With r2SCAN, we obtain for an O atom (neighbours Zn at 1.86 Å (which has 2 O), Ga at 1.87 Å (5 O), Zn at 1.97 Å (4 O); 1.79 Å from the defect) at an O vacancy with one H 3.9 Å away (charge 0; as H on metal; the missing O was bonded to 2 Ga and 1 Zn; the metals nearest to the vacant site are Zn at 1.4 Å, Ga at 1.9 Å, Ga at 2.3 Å, Zn at 3.1 Å and Zn at 3.7 Å) in non-crystalline In–Ga–Zn oxide with [In]:[Ga]:[Zn] = 1:3:2 (remark: not checked against measurements; a learned potential made the glass; this form is never the stable one in HSE06) an isotropic ¹⁷O hyperfine coupling of -34.7 MHz, a principal ¹⁷O hyperfine value (smallest in size) of -20.7 MHz, a principal ¹⁷O hyperfine value (middle in size) of -21.3 MHz and a principal ¹⁷O hyperfine value (largest in size) of -62.2 MHz.
With HSE06 on r2SCAN geometries, we obtain for an O atom (neighbours Ga at 1.85 Å (which has 4 O), In at 2.10 Å (6 O), In at 2.18 Å (3 O); 3.72 Å from the defect) at an O vacancy holding one H (charge 0; as H on metal; the missing O was bonded to 1 In, 1 Ga and 1 Zn; nearest metals In at 2.1 Å, Zn at 2.1 Å, Ga at 3.0 Å, Ga at 3.5 Å and Zn at 3.7 Å) in low-density a-InGaZnO4 (ρ = 4.75 g/cm³) (remark: not checked against measurements; a learned potential made the glass; this form is never the stable one in HSE06) an isotropic ¹⁷O hyperfine coupling of -72.9 MHz, a principal ¹⁷O hyperfine value (smallest in size) of -62.2 MHz, a principal ¹⁷O hyperfine value (middle in size) of -62.7 MHz and a principal ¹⁷O hyperfine value (largest in size) of -93.8 MHz.
With r2SCAN, we obtain for an O atom (neighbours In at 2.12 Å (which has 4 O), In at 2.26 Å (4 O), In at 2.30 Å (6 O), In at 2.43 Å (6 O); 2.53 Å from the defect) at an O vacancy holding one H (charge 0; as H on metal; the missing O was bonded to 2 In and 2 Zn; nearest metals Zn at 1.9 Å, In at 2.0 Å, In at 2.0 Å, Zn at 2.3 Å and Zn at 3.1 Å) in non-crystalline In–Ga–Zn oxide with [In]:[Ga]:[Zn] = 5:1:6 (remark: not checked against measurements; a learned potential made the glass; it may ionize in a larger cell; this form is never the stable one in HSE06) an isotropic ¹⁷O hyperfine coupling of -39.1 MHz, a principal ¹⁷O hyperfine value (smallest in size) of -28.7 MHz, a principal ¹⁷O hyperfine value (middle in size) of -28.8 MHz and a principal ¹⁷O hyperfine value (largest in size) of -59.8 MHz.
With r2SCAN, we obtain for an O atom (neighbours Ga at 1.84 Å (which has 4 O), Ga at 1.85 Å (3 O), Zn at 1.97 Å (4 O); 3.22 Å from the defect) at an O vacancy holding one H (charge 0; as H on metal; the missing O was bonded to 2 Ga and 1 Zn; nearest metals Ga at 1.8 Å, Ga at 1.9 Å, Zn at 2.1 Å, Zn at 3.5 Å and In at 3.7 Å) in non-crystalline In–Ga–Zn oxide with [In]:[Ga]:[Zn] = 1:4:1 (remark: not checked against measurements; a learned potential made the glass; it may ionize in a larger cell; this form is never the stable one in HSE06) an isotropic ¹⁷O hyperfine coupling of -66.8 MHz, a principal ¹⁷O hyperfine value (smallest in size) of -54.3 MHz, a principal ¹⁷O hyperfine value (middle in size) of -54.7 MHz and a principal ¹⁷O hyperfine value (largest in size) of -91.5 MHz.
Calculations on an O atom (neighbours Ga at 1.82 Å (which has 3 O), Zn at 1.90 Å (4 O), Ga at 1.96 Å (5 O); 3.02 Å from the defect) at an O vacancy holding one H (charge 0; as H on metal; the missing O was bonded to 1 Ga and 3 Zn; nearest metals Zn at 1.8 Å, Zn at 1.9 Å, Ga at 1.9 Å, Ga at 2.9 Å and Zn at 3.0 Å) in amorphous gallium zinc oxide with an atomic Ga:Zn ratio of 1:1 with r2SCAN (remark: not checked against measurements; a learned potential made the glass; it may ionize in a larger cell; this form is never the stable one in HSE06) yield an isotropic ¹⁷O hyperfine coupling of -67.4 MHz, a principal ¹⁷O hyperfine value (smallest in size) of -58.2 MHz, a principal ¹⁷O hyperfine value (middle in size) of -58.5 MHz and a principal ¹⁷O hyperfine value (largest in size) of -85.5 MHz.
Calculations on an O atom (neighbours Ga at 1.81 Å (which has 4 O), Ga at 1.85 Å (5 O), Zn at 1.95 Å (4 O); 3.09 Å from the defect) at an O vacancy holding one H (charge 0; as H on metal; the missing O was bonded to 2 Ga and 2 Zn; nearest metals Zn at 1.8 Å, Ga at 1.9 Å, Ga at 2.0 Å, Zn at 2.2 Å and Ga at 3.3 Å) in amorphous Ga-Zn oxide (Ga:Zn = 5:1) with r2SCAN (remark: not checked against measurements; a learned potential made the glass; it may ionize in a larger cell; this form is never the stable one in HSE06) yield an isotropic ¹⁷O hyperfine coupling of -65.1 MHz, a principal ¹⁷O hyperfine value (smallest in size) of -54.5 MHz, a principal ¹⁷O hyperfine value (middle in size) of -54.7 MHz and a principal ¹⁷O hyperfine value (largest in size) of -86.1 MHz.